Simulation summary

Formula & Symmetry & Case & Method & Remark & Surface energy [J/m²] \\
\hline
orthorhombic Hf3O8Ti (010) surface & Immm & d_slab = 10.1 Å & optB88-vdW & doubtful: it includes the strain energy of another functional's geometry & 1.39 \\
orthorhombic PtSi (010) surface & Pnma & d_slab = 7.2 Å & PET-OMat-S (machine-learned potential) & - & 1.39 \\
orthorhombic CNTi2 (001) surface & Pmmn & d_slab = 18.1 Å & DFT (PBE) & doubtful: it includes the strain energy of another functional's geometry & 3.68 \\
orthorhombic Ba2GeSi (010) surface & Amm2 & d_slab = 5.0 Å & DFT (PBEsol) & - & 0.74 \\